PBE+D3(BJ) predicts that a two-dimensional structure of In1 S1 (P63/mmc) (4 layers) has a cleavage energy of 0.30 J/m². PET-OMat-S (machine-learned potential) predicts that a sheet of GeBiSbTe4 (R3m) (1 layer) (remark: doubtful: it includes the strain energy of another functional's geometry) has a cleavage energy of 0.06 J/m². DFT-LDA gives a two-dimensional structure of H1 Si3 (P-3m1) (1 layer) a cleavage energy of 0.15 J/m². PET-OMAD-S+D3(BJ) (machine-learned potential) predicts that a sheet of monoclinic InSe (C2/m) (3 layers) has a cleavage energy of 0.89 J/m².